{"formula": "W thermal ALD on W(110) with WO2Cl2 as the precursor and (CH3)2NNH2 as the co-reactant", "case": "doses: 10 Pa for 2 s then 100 Pa for 10 s, with 5 s purges", "xc": "a mean-field microkinetic model on r²SCAN+rVV10//rev-vdW-DF2 (worse than guessing on published processes)", "remark": "this model missed its lab check; saturation is unsure, as dense layers rebuild the surface; no growth of W; that may be false, as this functional puts deposition too far uphill", "net GPC (W, 100 °C) [atoms/nm²]": 0.00, "net GPC (W, 200 °C) [atoms/nm²]": 0.00, "net GPC (W, 300 °C) [atoms/nm²]": 0.00, "net GPC (W, 400 °C) [atoms/nm²]": 0.00}
{"formula": "alpha-quartz SiO2", "sg": "P3221", "case": "Cd on Si's site, charge +2, spin 2, about C2 symmetry", "xc": "DD-PBE0 on HSE06 geometries", "remark": "a lower, rearranged state exists; the ground state is unsure", "total cadmium spin population [electrons]": 0.00, "total oxygen spin population [electrons]": 4.05, "total silicon spin population [electrons]": -0.05}
{"formula": "gaseous NiI(NH2)", "case": "name: amidoiodonickel", "xc": "binary-encounter-Bethe (BEB) theory on G0W0 levels//ωB97X-D3(BJ)", "remark": "not checked against measurements", "peak total electron-impact ionisation cross-section [Å²]": 11.6, "electron energy at the peak of the ionisation cross section [eV]": 70}
{"formula": "dissociation of adsorbed SiH4 into SiH3* and H* on Si-terminated MoSi2(112) (tetragonal phase) bearing 9.7 CO per nm²", "case": "cell cross-section 1.24 nm^2", "xc": "rev-vdW-DF2", "remark": "this method missed its lab check on clean surfaces' barriers; the layer has a lower arrangement that the search missed; the surface itself rearranges; may include a further rebuilding of the surface; the top lies below the separated reactants or products", "ETS relative to the gas-phase reactant [eV]": 0.66}
{"formula": "the reaction iPr-dad* → 2 CH3CH(CH3)NCH* on Al-terminated NiAl(100)", "case": "iPr-dad: 1,4-diisopropyl-1,4-diazabutadiene", "xc": "harmonic transition-state theory on RPBE//rev-vdW-DF2", "log10(k1/s⁻¹), forward step, T = 200 °C": 5.9, "log10(k1/s⁻¹), forward step, T = 300 °C": 7.2, "log10(k1/s⁻¹), forward step, T = 400 °C": 8.1, "log10 of the backward rate constant in site⁻¹ s⁻¹ at 300 °C and unit coverages": -2.6, "base-10 logarithm of the reactive sticking coefficient at 300 °C": 0.0}
{"formula": "SiO2 on strained Si0.75Ge0.25(001), lattice-matched in-plane to Si", "case": "Si dangling bond (backed by two Si and one Ge, a model of the Pb1 centre) with added S near the interface, 1.0 Å deep in Si0.75Ge0.25, measured from interface 1", "xc": "HSE06 hybrid DFT", "remark": "one site in one model; the passivant also bonds to other atoms; its rebonding leaves an atom further out short of a bond; its depth differs with its charge", "net spin magnetic moment in charge state +1 [μB]": 0.00, "d_min of the S atom (bond to Si, q = +1) [Å]": 2.096, "net atomic charge on the S atom from IAO population analysis, charge state +1 [e]": -0.38}
{"formula": "wurtzite-type ZnO with beryllium substituted on 8.33% of the cation sites", "case": "(0001) thin film under +3% biaxial strain, one quasirandom Zn44Be4O48 supercell", "xc": "DFT (PBEsol)", "remark": "the same calculation in HSE06 missed its lab check", "calculated band gap Eg (counting any defect levels) [eV]": 0.98}
{"formula": "one Br atom on free-standing monolayer h-BN with a single B vacancy whose 3 rim atoms are replaced by O", "xc": "r²SCAN+rVV10", "remark": "r2SCAN+rVV10 missed the one such barrier measured; bonds of the sheet break open", "transition-state energy for permeation relative to the free atom [eV]": 4.37, "saddle-point energy for passage through the sheet, referenced to ½ Br2 [eV]": 5.52, "transition-state energy for passing through, relative to an adatom on the pristine sheet [eV]": 4.89}
{"formula": "boron nitride", "sg": "#216", "case": "C_N-V_N complex, charge +1, spin 1/2, about Cs symmetry, nucleus: B with 3 N at 1.48 to 1.49 Å, 2.92 Å from the atom with the most spin, mean of 2 alike", "xc": "r²SCAN on HSE06 geometries", "remark": "in a test radical the isotropic part was over 25% off the all-electron value", "¹¹B isotropic HFCC [MHz]": 26.2, "b(¹¹B) (A∥ = a + 2b) [MHz]": 10.6}
{"formula": "SiF2(CH3)2 + HF → SiF3CH3 + CH4 (gas-phase protonolysis)", "xc": "transition-state theory with Eckart tunneling on ωB97M-V//ωB97X-D3(BJ)", "remark": "this method missed its lab check on rates", "log10(k∞/cm³ molecule⁻¹ s⁻¹) at 100 °C": -31.9, "log10(k∞/cm³ molecule⁻¹ s⁻¹) at 200 °C": -28.0, "log10(k∞/cm³ molecule⁻¹ s⁻¹) at 300 °C": -25.4, "log10(k∞/cm³ molecule⁻¹ s⁻¹) at 400 °C": -23.6}
{"formula": "clean Ge(001)-(2×1)", "case": "reaction SnCl2(g) → SnCl2* (addition to dangling bonds; the Sn atom bridges the two sites) at neighbouring atoms of two dimers in one row (bare Ge and bare Ge), periodic surface cell, 2.56 nm²", "xc": "r²SCAN+rVV10", "remark": "other bonds change too", "ΔE_ZPE of the product state, referenced to the separated reactants [eV]": 0.03}
{"formula": "hafnium orthosilicate", "sg": "#141", "case": "F_O-V_O complex, charge -1, atom: O with 1 Si at 1.75 Å and 2 Hf at 2.10 to 2.21 Å, 4.8 Å from the defect", "xc": "PBEsol ΔSCF on r²SCAN geometries", "remark": "such values missed their lab check", "binding-energy shift of the O 1s photoemission peak from its position in the defect-free material [eV]": -1.06}
{"formula": "the gas-phase dissociative ionization e⁻ + InH2(NMe2) → InH2 + NMe2⁺ (rearranged) + 2 e⁻", "xc": "ωB97M-V//ωB97X-D3(BJ)", "remark": "not checked against measurements", "0 K thermochemical threshold energy [eV]": 8.45}
{"formula": "CH3 adsorbed on Co/Si-terminated CoSi(100) precovered with 3.4 CO per nm²", "case": "1.17 nm² cell", "xc": "rev-vdW-DF2", "remark": "this method missed its lab check on clean surfaces", "adsorption energy ΔE_ads (exothermic negative) [eV]": -2.49, "adsorption energy relative to that on the clean surface (positive = destabilized) [eV]": -0.19}
{"formula": "Si3N4 with an overlayer of SiO2", "case": "added Si atom (bonded to 3 N at 1.76 to 1.79 Å and 1 Si at 2.40 Å; 6.6 Å into the amorphous Si3N4 from the interface) at interstitial Si (charge 0; 6.6 Å into the amorphous Si3N4 from the interface) in a stack", "xc": "r²SCAN ΔSCF on HSE06 geometries", "remark": "atoms' shifts narrowly missed their lab check; one small model of the interface; includes a wider rearrangement of the stack; a bond of the stack has broken; the frozen core made Si's shifts 12% too large in test molecules", "Si 2p XPS peak shift toward higher binding energy from the average position inside the amorphous Si3N4 before the defect is introduced [eV]": -1.42}
{"formula": "solid Mg(C2H12B2N)2(dme) (C2H12B2N has SMILES [BH3-][N+]([BH3-])(C)C)", "case": "molecular crystal, space group C2/c, 4 formula units per primitive cell", "xc": "r²SCAN+rVV10//rev-vdW-DF2", "remark": "the same calculation in rev-vdW-DF2 missed its lab check on differences between like compounds; melting and decomposition are ignored", "base-10 logarithm of the vapor pressure in Pa at 25 °C": -5.2, "base-10 logarithm of the vapor pressure in Pa at 150 °C": 1.1, "base-10 logarithm of the vapor pressure in Pa at 200 °C": 2.7, "base-10 logarithm of the vapor pressure in Pa at 250 °C": 4.0, "sublimation point at 1 Torr [K]": 454}
{"formula": "clean Cu(110)", "case": "ordered monolayer of the carboxylic acid C5H10O2 (R-COOH → RCOO* + ½ H2, R = butyl), coverage 5.58 molecules nm⁻², 1 per surface cell", "xc": "rev-vdW-DF2", "remark": "this kind of calculation missed its lab check; such changes were mostly too negative; a thicker slab binds a little more weakly", "work function shift relative to the uncoated surface [eV]": -0.19}
{"formula": "tungsten carbide", "sg": "#187", "case": "freestanding nanowire (growth direction [0001], diameter 0.43 nm), wire stoichiometry W2C2, 4 atoms in the 1D unit cell", "xc": "PBEsol on rescaled r²SCAN geometries", "remark": "not checked against measurements; partly reconstructed from the ideal cut", "energy ΔE above the bulk crystalline phase (T = 0 K) [eV per atom]": 2.882, "surface excess energy based on nominal area at 0 K [J m⁻²]": 4.82}
{"formula": "crystalline InAlP2 (P-4m2) with 6.8×10²⁰ cm⁻³ of Zn impurities at 6.25% Al-site occupancy", "case": "ordered alloy supercell, periodic charge-neutral doping, pristine r2SCAN lattice constants, SOC not included", "xc": "LAK on r²SCAN geometries", "remark": "not checked against measurements", "hole Fermi energy (Ev − EF) with the acceptors replaced by host atoms and their holes compensated by jellium [eV]": 0.199}
{"formula": "HfO2 on Si(001)", "case": "Si atom (bonded to 1 H at 1.51 Å, 1 O at 1.65 Å and 2 Si at 2.39 to 2.42 Å; bonded to the added H; 0.1 Å into the Si from the interface) at an O vacancy with added 2 H (charge 0; at the interface) in a stack", "xc": "PBEsol ΔSCF on HSE06 geometries", "remark": "atoms' shifts narrowly missed their lab check; one small model of the interface; the frozen core made Si's shifts 12% too large in test molecules", "Si 2p CLS vs. the average BE inside defect-free Si [eV]": 1.04, "initial-state term of the Si 2p XPS chemical shift, measured from the mean peak position within the Si layer of the defect-free model [eV]": 0.66, "final-state relaxation part of the Si 2p chemical shift vs. the average line inside defect-free silicon [eV]": 0.38}
{"formula": "second transition state in the aqueous acid hydrolysis of the In-P bond of In(OH)2(H2O)-PH2 (a cluster model of InP) by H3O⁺", "case": "2 further explicit waters, etchant at 1 mol/L, hydrolysis; at this point: In-P breaks", "xc": "ωB97M-V/SMD//B3LYP-D4", "Wiberg bond index of the In–P bond to the leaving group": 0.12, "IAO atomic charge at the In centre [e]": 1.60, "IAO charge on the leaving P [e]": 0.07}
{"formula": "CoCp2 adsorbed on fluorinated bixbyite In2O3(111), with 3.4 bridging F per nm²", "case": "adsorbed without dissociation, 0.56/nm²", "xc": "r²SCAN+rVV10", "remark": "a self-trapped state could be lower; the gap nearly closes, so it's sensitive to the cell and method; a bond of the surface opens", "shortest non-bonded adsorbate H to surface In distance [Å]": 2.92, "largest change in Co-C bond length on adsorption [Å]": -0.108, "largest change in C-C bond length on adsorption [Å]": 0.023}
{"formula": "osmium monosilicide", "sg": "#221", "case": "free-standing (111) slab, 1.78 nm thick,, thickness 21 atomic layers, two Si-terminated surfaces, T = 300 K, I ∥ [10-1]", "xc": "r2SCAN meta-GGA", "remark": "not checked against measurements", "ballistic conductance per unit width [G₀/nm]": 10.6, "Sharvin conductance per unit cross section GSh/A [×10¹⁵ S/m²]": 0.463, "ballistic conductance per unit area relative to bulk": 1.01, "relative conductivity σ/σ_bulk (constant-τ approximation, same τ for both)": 0.752}
{"formula": "O vacancy with added H and F near the interface of nitrided SiO2 on the polar faces of 4H-SiC", "case": "0.9 Å into nitrided a-SiO2 from interface 1 (Si-face 4H-SiC(0001)/SiO2)", "xc": "TASK", "remark": "one site in one model; shallow levels aren't counted", "lowest-formation-energy charge state with the Fermi level at the valence band edge of 4H-SiC [e]": 2, "thermodynamically stable charge state with the Fermi level at the 4H-SiC CBM [e]": 0.00}